First-principles data

Ru7CuAl6 (space group #123); r2SCAN; formation energy: -0.53 eV/atom
(100) MgCd2Hg2Se5 surface (space group #119), 4.3 Å thick film; WC; ionization potential: 5.67 eV
Ti4Mo2Si5 (space group #15), C on the Si site (next to 4 Mo, 2 Si and 4 Ti), 1 of 20 replaced; r²SCAN+SOC (remark: doubtful: it includes the strain energy of another functional's geometry); substitution energy: 3.39 eV
ZrTiTe4 (space group #10), Ga on the Ti site, 1 of 4 replaced; MS-PBEl (remark: doubtful: it includes the strain energy of another functional's geometry); substitution energy: 2.40 eV
magnesium germanium diphosphide (MgGeP2) (space group #122), Na on the Mg site, 1 of 8 replaced; r2SCAN; net spin moment of the cell: 0.998 μB; largest spin moment on one atom: 0.107 μB
PdPtCuAl (space group Fmmm); r2SCAN; volume: 13.7 Å³/atom
Ti2PSb (space group #194), Sn on the Sb site, 1 of 8 replaced; r2SCAN; density of states within about 0.4 eV of the Fermi level: 0.515 states/eV per atom
(10-10) NiCu5 surface (space group #164), 4.3 Å thick film; PBEsol; surface energy: 2.02 J/m2
Sc3CF3 (space group R-3); optB88-vdW; density of states within about 0.4 eV of the Fermi level: 0.403 states/eV per atom
(110) CrZn4 surface (space group #87), 4.2 Å thick film; HSE12s; work function: 3.98 eV
(11-20) Ti2TaMo3 surface (space group #156), 6.8 Å thick film; r2SCAN; mean distance to the nearest neighbour: 2.655 Å; distance between the film's outermost nuclei: 4.626 Å; shortest distance between two atoms: 2.640 Å
B2 PdCu (space group Pm-3m), Mg substituting for Cu, 1 in 16; HSE06 (remark: doubtful); density of states within about 0.4 eV of the Fermi level: 0.235 states/eV per atom
La2AuGe (space group #123); BLYP; density of states within about 0.4 eV of the Fermi level: 0.888 states/eV per atom
chalcopyrite CuBSe2, Ga on the B site, 1 of 8 replaced; HSE06; substitution energy: -1.16 eV
SnPtO4 (space group C2/m); HSE06+D3; volume: 12.3 Å³/atom
Hf5VAg4 (space group #65); r2SCAN; density: 11.83 g/cm³; mean distance to the nearest neighbour: 2.901 Å; lattice constant a: 4.889 Å; lattice constant b: 16.16 Å; lattice constant c: 4.886 Å; mean distance from V to its 8 nearest neighbours: 2.988 Å